Calculated properties

- thermal ALD of Ti5Si3 on Si/Ti-terminated Ti5Si3(0001) from TiI4, then Si2H6, doses: 10 Pa for 2 s then 100 Pa for 10 s, with 5 s purges: a mean-field microkinetic model on optB88-vdW//rev-vdW-DF2 (worse than guessing on published processes) (remark: this model missed its lab check; some by-products' volatility is assumed; self-limited growth, off the film's composition) net Si GPC at 300 °C 0.48 atoms/nm², net Ti GPC at 300 °C 0.24 atoms/nm², net Si GPC at 400 °C 5.9 atoms/nm², net Ti GPC at 400 °C 3.0 atoms/nm²
- thermal ALD of TiSi2 on Si/Ti-terminated C54-TiSi2(131) (axes a < b < c) from Ti(CH3)2Cp2, then SiCl4, then H2, doses: 10 Pa for 2 s then 100 Pa for 10 s then 100 Pa for 10 s, with 5 s purges: a mean-field microkinetic model on r2SCAN+rVV10//rev-vdW-DF2 (worse than guessing on published processes) (remark: this model missed its lab check; the model has no sink for the precursor's carbon, so any that stays limits growth; no growth of TiSi2, with solid SiC favoured; that may be false, as this functional puts deposition too far uphill) net Si GPC at 100 °C 0.00 atoms/nm², net Ti GPC at 100 °C 0.00 atoms/nm², net Si GPC at 200 °C 0.00 atoms/nm², net Ti GPC at 200 °C 0.00 atoms/nm²